Simulation summary

| Compound | Case | Theory | Remark | Number of gauche bonds in the tails [per cell] | Mean number of bonds to the surface [per molecule] | Bond length from the molecule's O to the surface's Ti [Å] |
|---|---|---|---|---|---|---|
| uncovered (110) surface of TiO$_2$ with the rutile structure | ordered monolayer of the alcohol C12H26O (R-OH → RO* + H*, R = dodecyl, H* on a surface anion), Γ = 5.23 molecules nm⁻², 2/cell | rev-vdW-DF2 | sensitive to the slab's thickness; not every molecule is bonded to the surface; protons moved, so the layer isn't quite the equation's product | 0 | 0.5 | 1.86 |